First-principles data

* tetragonal molybdenum boride (Mo₃B₂) (P4/mbm), Mg_Mo defect (6-fold site), x_Mg = 16.7%: SCAN+rVV10 density of states within about 0.4 eV of the Fermi level 0.317 states/eV per atom
* monoclinic tantalum titanium oxide (TaTi₅O₁₂) (C2/m), V_Ti⁰ defect (site 3 of 3), supercell size: 36 atoms: HSE (remark: doubtful: the run may have ended in a false, metastable or unconverged electronic or spin state) density of states within about 0.4 eV of the Fermi level 0.245 states/eV per atom
* orthorhombic Ir-In compound Ir₅In₃ (Cmmm), V_In⁰ defect (next to 4 In and 8 Ir), supercell size: 32 atoms: HSE density of states within about 0.4 eV of the Fermi level 0.575 states/eV per atom
* orthorhombic Mg-Pd-Ga compound Mg₃Pd₃Ga₂ (Cmcm): GGA-PBEsol density of states within about 0.4 eV of the Fermi level 0.349 states/eV per atom, shear modulus (Hill average) 22.20 GPa, Young's modulus (Hill average) 61.46 GPa, Poisson's ratio (Hill average) 0.385, longitudinal speed of sound in a polycrystal 4.248 km/s, transverse speed of sound in a polycrystal 1.840 km/s
* trigonal Ta-Ir-Ru-Al compound Ta₄IrRuAl₆ (P3̄m1): r²SCAN density of states within about 0.4 eV of the Fermi level 0.561 states/eV per atom, energy of mixing from Ta2RuAl3 and Ta2IrAl3 in the P63/mmc structure -0.050 meV/atom
* tetragonal Ir-Rh-Al compound IrRh₄Al₅ (P4/mmm), Al_Ir⁰ defect, supercell size: 40 atoms: GGA-PBEsol density of states within about 0.4 eV of the Fermi level 0.350 states/eV per atom
* orthorhombic tungsten chromium bismuth oxide (WCr₂BiO₈) (Cmmm): r²SCAN density of states within about 0.4 eV of the Fermi level 0.263 states/eV per atom, spin polarisation near the Fermi level 71.90 %, largest spin moment on one atom 2.639 μB
* triclinic Co-Ni-Pt compound Co₃NiPt₄ (P1): GGA-PBEsol density of states within about 0.4 eV of the Fermi level 1.175 states/eV per atom, spin polarisation near the Fermi level -50.09 %, largest spin moment on one atom 1.901 μB, energy of mixing from NiPt and CoPt in the C2/m structure -0.975 meV/atom
* NbPt12Al3 (P4/mmm), neutral Pt vacancy (site 4 of 5), 32-atom cell: HSE density of states within about 0.4 eV of the Fermi level 0.355 states/eV per atom
* tetragonal iridium nickel indium carbide (Ir₂Ni₄In₂C) (P4/mmm): GGA-PBEsol (remark: doubtful: the average over energy may be far from the value at the Fermi level itself, and can even change the other way) density of states within about 0.4 eV of the Fermi level 0.533 states/eV per atom
* trigonal Zr-Cu-Ga compound Zr₆CuGa₂ (P31m), Sn_Ga defect, substituted fraction x = 1/12: optB86b-vdW density of states within about 0.4 eV of the Fermi level 1.147 states/eV per atom
* Nb2Pd9Bi (P4/mmm), neutral Pd vacancy (site 4 of 4), 24-atom cell: r2SCAN+SOC density of states within about 0.4 eV of the Fermi level 0.672 states/eV per atom
* orthorhombic lanthanum platinum nickel antimonide (La₂PtNi₄Sb₃) (C222): GGA-PBEsol density of states within about 0.4 eV of the Fermi level 0.741 states/eV per atom
* hexagonal Mg-Zn-Al compound Mg₃ZnAl₃ (P6₃/m): TM (remark: doubtful) density of states within about 0.4 eV of the Fermi level 0.378 states/eV per atom
* tetragonal La-Y-Pd compound LaY₂Pd₉ (P4/mmm), Nᵢ⁰ defect, supercell size: 24 atoms: GGA-PBEsol density of states within about 0.4 eV of the Fermi level 0.256 states/eV per atom
* triclinic AuAsTe (P1̄): r²SCAN density of states within about 0.4 eV of the Fermi level 0.341 states/eV per atom
* monoclinic Y-Pt-Ga compound Y₄PtGa₃ (Cm), Gaᵢ⁰ defect, supercell size: 32 atoms: HISS density of states within about 0.4 eV of the Fermi level 0.447 states/eV per atom
* trigonal rubidium niobium fluoride (Rb₂NbF₆) (P3̄m1), O_F defect, x_O = 8.33%: r2SCAN-L density of states within about 0.4 eV of the Fermi level 0.597 states/eV per atom
* monoclinic hafnium titanium niobium telluride (HfTiNbTe₆) (Cm): DFT-LDA density of states within about 0.4 eV of the Fermi level 0.566 states/eV per atom
* tetragonal manganese platinum nitride (Mn₃PtN) (P4̄m2), Pt_Mn⁰ defect (site 2 of 2), supercell size: 40 atoms: r2SCAN+rVV10 density of states within about 0.4 eV of the Fermi level 0.397 states/eV per atom, spin polarisation near the Fermi level -1.42 %, net spin moment of the cell 4.353 μB, largest spin moment on one atom 3.442 μB
* trigonal tantalum gallium carbide (Ta₁₀Ga₆C) (P3̄1m): MGGAC density of states within about 0.4 eV of the Fermi level 0.422 states/eV per atom
* orthorhombic cobalt nickel germanide (CoNiGe₄) (Fmmm): optB88-vdW density of states within about 0.4 eV of the Fermi level 0.398 states/eV per atom
* orthorhombic Y-Lu-Ni-In compound YLuNi₂In₄ (Amm2): BLYP density of states within about 0.4 eV of the Fermi level 0.514 states/eV per atom
* hexagonal strontium hafnium arsenide (SrHf₃As₄) (P6₃/mmc), V_As⁰ defect (next to 6 Hf), supercell size: 48 atoms: HISS density of states within about 0.4 eV of the Fermi level 0.266 states/eV per atom